First-principles data

At the harmonic transition-state theory on r2SCAN+rVV10//rev-vdW-DF2 level, AlH3(N(CH3)3)(ads) → AlH2(N(CH3)3)(ads) + H(ads) on RuAl(100) (Al-terminated) (remark: the same calculation in rev-vdW-DF2 missed its lab check on barriers) shows a log10 of the rate constant of the forward reaction in s⁻¹ at 200 °C of 3.2, a log10 of the rate constant of the forward reaction in s⁻¹ at 300 °C of 5.0, a log10 of the rate constant of the forward reaction in s⁻¹ at 400 °C of 6.2, a log10 kb (s⁻¹ per site, unit coverages) at 300 °C of 11.2 and a log10 of the reactive sticking coefficient at 300 °C of 0.0. According to harmonic transition-state theory on rev-vdW-DF2, the reaction chd* → cyclo[CH2CHCHCHCHCH]* + H* on Al-terminated γ-TiAl(110) (chd: 1,3-cyclohexadiene) (remark: this method missed its lab check on barriers) has a log10 of the rate constant of the forward reaction in s⁻¹ at 200 °C of 5.8, a log10 of the rate constant of the forward reaction in s⁻¹ at 300 °C of 6.9, a log10 of the rate constant of the forward reaction in s⁻¹ at 400 °C of 7.7, a log10 kb (s⁻¹ per site, unit coverages) at 300 °C of 4.2 and a log10 of the reactive sticking coefficient at 300 °C of -3.8.